[LDA on r²SCAN+rVV10 geometries] shorted metal-ferroelectric-metal structure of Pca2_1 HfO2(001) with Ti-terminated TiN(111) as top and bottom electrodes, 8 cation planes thick, rock-salt TiN strained to fit the film, abrupt single-domain model, polarization counted from cubic fluorite, with 1/2 O removed for each outermost cation at its top interface (remark: not checked against measurements; electrons in the film probably pin an interface's barrier; such voltages were far off in lab checks, mostly with the wrong sign): V_bi at D = 0 (top electron barrier minus bottom) = -0.28 V
[r²SCAN+rVV10] shorted capacitor of polar (Pca21) Hf0.5Zr0.5O2 (001) on Ti-ended TiN(111) and under Nb-ended NbN(111), 8 cation planes thick, ordered alloy, rock-salt TiN and rock-salt NbN strained to fit the film, abrupt single-domain model, polarization counted from cubic fluorite (remark: not checked against measurements; an electrode reconstructed; electrons in the film probably pin an interface's barrier; such voltages were far off in lab checks, mostly with the wrong sign): V_bi at D = 0 (top electron barrier minus bottom) = 0.04 V
[r²SCAN+rVV10] shorted capacitor of wurtzite Al0.67Sc0.33N (0001) on Pt(111) and under W-ended WN(0001), 8 cation planes thick, ordered alloy with zigzag chains of the rarer cation, fcc Pt and NiAs-type WN strained to fit the film, abrupt single-domain model (remark: not checked against measurements; such voltages were far off in lab checks, mostly with the wrong sign): V_bi at D = 0 (top electron barrier minus bottom) = -0.86 V
[TASK on r²SCAN+rVV10 geometries] Mo/o-Hf0.5Zr0.5O2/Mo stack in short circuit ((001)-oriented Pca2_1 film, (110)-oriented metal), film of 8 cation layers, cation-ordered alloy, lattice-matched bcc Mo, sharp interfaces and one domain, cubic fluorite as the P = 0 reference, first metal plane of the top electrode made of Ru (remark: not checked against measurements; an electrode reconstructed; such voltages were far off in lab checks, mostly with the wrong sign): V_bi at D = 0 (top electron barrier minus bottom) = 0.63 V
[r²SCAN+rVV10] shorted metal-ferroelectric-metal structure of Pca2_1 Hf0.5Zr0.5O2(001) with Ta-terminated TaN(111) as top and bottom electrodes, 8 cation planes thick, ordered alloy, rock-salt TaN strained to fit the film, abrupt single-domain model, polarization counted from cubic fluorite, with 1/2 N added for each outermost cation at its top interface (remark: not checked against measurements; an electrode reconstructed; such voltages were far off in lab checks, mostly with the wrong sign): V_bi at D = 0 (top electron barrier minus bottom) = -0.42 V
[RPBE on r²SCAN+rVV10 geometries] W/o-Hf0.5Zr0.5O2/W stack in short circuit ((001)-oriented Pca2_1 film, (110)-oriented metal), 8 cation planes thick, ordered alloy, bcc W strained to fit the film, single domain, polarization counted from cubic fluorite, with Si in place of all the outermost cations at its top interface (remark: not checked against measurements; an interface reacted; such voltages were far off in lab checks, mostly with the wrong sign): V_bi at D = 0 (top electron barrier minus bottom) = -0.13 V
[RPBE on r²SCAN+rVV10 geometries] PbZr0.5Ti0.5O3(001) thin-film capacitor (polar tetragonal P4mm phase) with Rh-terminated RhAl(001) electrodes at zero bias (short circuit), 16 cation planes thick, ending in (Zr,Ti)O2 below and PbO above, ordered alloy, CsCl-type RhAl strained to fit the film, abrupt single-domain model (remark: not checked against measurements; the electrode is strained by up to 5.2%; a band edge is near the Fermi level in r2SCAN+rVV10, so carriers may spill into the film; such voltages were far off in lab checks, mostly with the wrong sign): V_bi at D = 0 (top electron barrier minus bottom) = 0.61 V
[LDA on r²SCAN+rVV10 geometries] a shorted capacitor of polar (Pca21) Hf0.5Zr0.5O2 (111) between Ru(0001) electrodes, 6 cation planes thick, ordered alloy, hcp Ru strained to fit the film, abrupt single-domain model, polarization counted from cubic fluorite, with Zn in place of all the outermost cations and 1 O removed for each outermost cation at its top interface (remark: not checked against measurements; such voltages were far off in lab checks, mostly with the wrong sign): V_bi at D = 0 (top electron barrier minus bottom) = 0.84 V